compound & symmetry & case & functional & remark & result \\
\hline
orthorhombic Sr$_{2}$Si$_{3}$ & No. 63 & biaxially strained by -2.4% in the (001) plane & r²SCAN & - & total energy per atom referenced to zero strain 8.277 meV per atom; mean in-plane stress σ$_{∥}$ (positive = tensile) -2.423 GPa \\
eta-Sn$_{4}$Au & No. 68 & +1.2% uniaxial strain parallel to [100] & PBEsol & doubtful & total energy per atom referenced to zero strain 0.483 meV per atom \\
trigonal ordered CdSe$_{0.5}$Te$_{0.5}$ & No. 156 & +3% shear deformation between [0001] and [11$\bar{2}$0] & vdW-DF2 & - & total energy per atom referenced to zero strain 0.913 meV per atom; tangential stress 0.274 GPa \\
Cd5SSeTe3 & Cm & +3% biaxial strain in the (001) plane & r²SCAN & - & total energy per atom referenced to zero strain 7.287 meV per atom; mean in-plane stress σ$_{∥}$ (positive = tensile) 1.265 GPa \\
cubic InPd$_{2}$Mn & No. 225 & biaxially strained by +3% in the (001) plane & SevenNet-l3i5 (machine-learned potential) & - & total energy per atom referenced to zero strain -1.060 meV per atom; mean in-plane stress σ$_{∥}$ (positive = tensile) 0.060 GPa \\
tetragonal Sc$_{2}$Sr$_{2}$O$_{5}$ & No. 123 & -1% uniaxial strain parallel to [100] & SevenNet-0 (machine-learned potential) & - & total energy per atom referenced to zero strain -0.117 meV per atom; uniaxial normal stress (compression negative) 0.218 GPa \\
orthorhombic Sn$_{2}$MgAs$_{2}$ & No. 36 & -1% uniaxial strain parallel to [100] & PBEsol & doubtful & total energy per atom referenced to zero strain 0.501 meV per atom \\
monoclinic Ag$_{2}$Ba$_{3}$Sb$_{4}$ & No. 12 & +3% shear deformation between [001] and [010] & HSE06 & - & total energy per atom referenced to zero strain 1.305 meV per atom; tangential stress 0.407 GPa \\
orthorhombic Al$_{2}$NiSc & No. 63 & under uniaxial strain of +3.6% in the [100] direction, other dimensions fixed & PET-OMAD-S (machine-learned potential) & - & total energy per atom referenced to zero strain 10.21 meV per atom; uniaxial normal stress (compression negative) 5.758 GPa \\
tetragonal NiVBaP$_{2}$ & No. 119 & biaxially strained by +1% in the (001) plane & PBEsol & - & total energy per atom referenced to zero strain 1.641 meV per atom; mean in-plane stress σ$_{∥}$ (positive = tensile) 1.521 GPa \\
Ga3AlAs3Sb & R3m & +2.4% biaxial strain in the (0001) plane, other dimensions held & r²SCAN & - & total energy per atom referenced to zero strain 13.56 meV per atom; mean in-plane stress σ$_{∥}$ (positive = tensile) 3.608 GPa \\
EuCo4P3 & P4/mmm, No. 123 & (001) biaxial strain, ε = -1% & SevenNet-l3i5 (machine-learned potential) & - & total energy per atom referenced to zero strain 1.794 meV per atom; mean in-plane stress σ$_{∥}$ (positive = tensile) -2.070 GPa \\
monoclinic C$_{3}$H$_{3}$BrN$_{2}$O$_{3}$ & No. 11 & (100) biaxial strain, ε$_{∥}$ = +1%, ε$_{⊥}$ = 0 & r2SCAN+D3(BJ) & - & total energy per atom referenced to zero strain 0.241 meV per atom; mean in-plane stress σ$_{∥}$ (positive = tensile) 0.320 GPa \\
rhombohedral Al$_{5}$Ga$_{2}$Sb$_{7}$ & No. 160 & biaxially strained by +1% in the (0001) plane & SevenNet-l3i5 (machine-learned potential) & - & total energy per atom referenced to zero strain 1.365 meV per atom; mean in-plane stress σ$_{∥}$ (positive = tensile) 0.721 GPa \\
tetragonal CrMo$_{2}$NbN$_{2}$ & No. 99 & biaxially strained by +3% in the (001) plane & SevenNet-0 (machine-learned potential) & - & total energy per atom referenced to zero strain 17.74 meV per atom; mean in-plane stress σ$_{∥}$ (positive = tensile) 8.244 GPa \\
PdSn3 & Pmmn & -1% biaxial strain in the (001) plane & PBEsol & - & total energy per atom referenced to zero strain 1.142 meV per atom; mean in-plane stress σ$_{∥}$ (positive = tensile) -0.639 GPa \\